Computed values

Calculations on Ca2NiAu3Ga4 intermetallic [P-4m2] with r²SCAN yield a bare conduction-electron plasma energy E_p of 5.15 eV, a smallest principal value of unscreened ħω_p of 2.80 eV, a lowest plasmon energy of 11.91 eV, a plasmonic figure of merit −ε′/ε″ at 633 nm of 0.72, an α_s (opaque sample) of 30 % and a light transmittance τ_v of a 10 nm layer of 30 %.
Calculations on LiPd3Al intermetallic [Cmcm] with r²SCAN yield a bare conduction-electron plasma energy E_p of 6.20 eV, a smallest principal value of unscreened ħω_p of 5.99 eV, a lowest plasmon energy of 16.68 eV, a plasmonic figure of merit −ε′/ε″ at 633 nm of 0.75, an α_s (opaque sample) of 32 % and a light transmittance τ_v of a 10 nm layer of 35 %.
Calculations on Ti5Ru4Rh intermetallic [P4/mmm] with r²SCAN yield a bare conduction-electron plasma energy E_p of 3.90 eV, a smallest principal value of unscreened ħω_p of 3.38 eV, a lowest plasmon energy of 10.83 eV, an α_s (opaque sample) of 44 %, a light transmittance τ_v of a 10 nm layer of 13 % and a hyperbolic bandwidth of 0.00 eV.
With r²SCAN, we obtain for NbMnFeGa intermetallic [F-43m] a bare conduction-electron plasma energy E_p of 2.91 eV, a lowest plasmon energy of 17.17 eV, an α_s (opaque sample) of 46 %, a light transmittance τ_v of a 10 nm layer of 19 % and an average interband ε₂ between 800 and 2500 nm of 35.
Calculations on YbAu2Si2 [I4/mmm] with r²SCAN yield a bare conduction-electron plasma energy E_p of 4.73 eV, a smallest principal value of unscreened ħω_p of 4.61 eV, a lowest plasmon energy of 15.31 eV, an α_s (opaque sample) of 44 %, a light transmittance τ_v of a 10 nm layer of 31 % and a hyperbolic bandwidth of 0.00 eV.
Calculations on Mg3HfIr4 intermetallic [P4/mmm] with r²SCAN yield a bare conduction-electron plasma energy E_p of 6.34 eV, a smallest principal value of unscreened ħω_p of 6.26 eV, a lowest plasmon energy of 18.96 eV, an α_s (opaque sample) of 38 %, a light transmittance τ_v of a 10 nm layer of 21 % and a hyperbolic bandwidth of 0.00 eV.
With r²SCAN, we obtain for SrCuSi2 [Pnma] a bare conduction-electron plasma energy E_p of 3.13 eV, a smallest principal value of unscreened ħω_p of 2.10 eV, a lowest plasmon energy of 14.36 eV, an α_s (opaque sample) of 53 %, a light transmittance τ_v of a 10 nm layer of 31 % and a hyperbolic bandwidth of 0.00 eV.
With r²SCAN, we obtain for CaRh2Si [P63/mmc] a bare conduction-electron plasma energy E_p of 3.63 eV, a smallest principal value of unscreened ħω_p of 2.42 eV, a lowest plasmon energy of 12.10 eV, a plasmonic figure of merit −ε′/ε″ at 633 nm of 0.26, an α_s (opaque sample) of 38 % and a light transmittance τ_v of a 10 nm layer of 25 %.
Calculations on Ag2Sn3Se6 [C2/m] with r²SCAN yield a bare conduction-electron plasma energy E_p of 3.56 eV, a smallest principal value of unscreened ħω_p of 3.14 eV, a lowest plasmon energy of 16.31 eV, an α_s (opaque sample) of 60 %, a light transmittance τ_v of a 10 nm layer of 36 % and a hyperbolic bandwidth of 0.01 eV.
Calculations on YNi5Sb3 [Cmcm] with r²SCAN yield a bare conduction-electron plasma energy E_p of 3.30 eV, a smallest principal value of unscreened ħω_p of 2.24 eV, a lowest plasmon energy of 16.75 eV, a plasmonic figure of merit −ε′/ε″ at 633 nm of 0.04, an α_s (opaque sample) of 44 % and a light transmittance τ_v of a 10 nm layer of 32 %.
With r²SCAN, we obtain for Zr4RhZn intermetallic [I422] a bare conduction-electron plasma energy E_p of 2.68 eV, a smallest principal value of unscreened ħω_p of 2.35 eV, a lowest plasmon energy of 15.99 eV, a plasmonic figure of merit −ε′/ε″ at 633 nm of 0.34, an α_s (opaque sample) of 35 % and a light transmittance τ_v of a 10 nm layer of 24 %.
Calculations on Sr2LaIr intermetallic [Amm2] with r2SCAN+rVV10 yield a bare conduction-electron plasma energy E_p of 2.37 eV, a smallest principal value of unscreened ħω_p of 1.74 eV, a lowest plasmon energy of 9.94 eV, a plasmonic figure of merit −ε′/ε″ at 633 nm of 0.11, an α_s (opaque sample) of 45 % and a light transmittance τ_v of a 10 nm layer of 33 %.